Computed values

triclinic CoNiO3 (P-1, No. 2) | r2SCAN+U | largest atomic moment: 1.61 μB | magnetisation: 0.00 T | lead of parallel spins over the best other order: -19 meV per magnetic atom
cubic NiNdSb (F-43m, No. 216) | r2SCAN meta-GGA (remark: another defect is cheaper) | energy of the cheapest swap of two unlike atoms: 6.76 eV
orthorhombic SnTi8 (Cmcm, No. 63) | r2SCAN+rVV10 | density: 5.26 g/cm³ | energy above competing phases: 26 meV/atom | cohesive energy: 4.89 eV/atom | states at Fermi level: 0.72 per eV per atom
monoclinic Ti2Si2O7 (C2/m, No. 12), compare: mixture | BEEF-vdW (remark: relaxed again into space group P-1) | formation energy in BEEF-vdW: -2.765 eV per atom | spread of the formation energy over BEEF-vdW's ensemble: 0.268 eV per atom | spread of the energy above the mixture of its competing phases: 27 meV per atom | share of the ensemble in which it lies below the mixture of its competing phases: 0.00 %
rhombohedral Nb15OsIn16O48 (R3, No. 146) | r2SCAN+rVV10 | volume: 16 Å³/atom
Zr2AlN (P63/mmc), (21-30) surface | r2SCAN+rVV10 | surface energy: 2.1 J/m2
rhombohedral IrBa4O6 (R-3c, No. 167) | r2SCAN meta-GGA | volume: 17 Å³/atom
Sc3HfIr4 (P4/mmm) | r2SCAN meta-GGA | net magnetic moment: 0.0 μB/atom
hexagonal InY3 (P6_3/mmc, No. 194) | r2SCAN meta-GGA | surface energy of the lowest termination of the easiest face: 1.02 J/m²
CoRh18Zn10B8 (P4/mbm) | r2SCAN meta-GGA | net magnetic moment: 0.0 μB/atom
Ti11OsB24 (R-3m) | r2SCAN meta-GGA | net magnetic moment: 0.0 μB/atom
rhombohedral Na2SiTeO6 (R3, No. 146) | G0W0 with the Bethe-Salpeter equation (from r2SCAN) | energy of the lowest direct exciton by G0W0 and the Bethe-Salpeter equation: 5.54 eV | computed binding energy of the exciton that the optical gap counts: 1.19 eV
cubic ordered GaAs0.25P0.75 (P-43m, No. 215) | HSE06 with spin-orbit coupling where it matters, at 300 K | density-of-states mass of the holes in HSE06: 0.74 mₑ
tetragonal In2CdGeAs4 (I-42m, No. 121) | r2SCAN meta-GGA | density: 5.52 g/cm³ | energy above competing phases: 6 meV/atom | cohesive energy: 2.92 eV/atom
L12 Ni3Ge (Pm-3m), (110) surface | r2SCAN meta-GGA | surface energy: 2.1 J/m2
rhombohedral ZnPdSr2 (R3m, No. 160) | r2SCAN+rVV10 | shear modulus: 10 GPa | Young's modulus: 28 GPa